DFT results

Task: estimate the ωB97X-D3(BJ) result for the reaction of WOCl<sub>4</sub> with HBr to form WOBrCl<sub>3</sub> and HCl in the gas phase.
Answer: entropy of activation at 298 K with respect to the free reactants (singlet channel, 1 bar standard state) -147.5 J/(mol K) and ZPE contribution to ΔH‡ relative to the separated reactants on the singlet surface -1.0 kJ mol⁻¹

Q: What does ωB97X-D3(BJ) give for the gas-phase protolysis WH2Cp2 + HBr → WHCp2Br + H2?
A: The entropy of activation at 298 K with respect to the free reactants (singlet channel, 1 bar standard state) is -134.7 J/(mol K) and the ZPE contribution to ΔH‡ relative to the separated reactants on the singlet surface is 2.8 kJ mol⁻¹.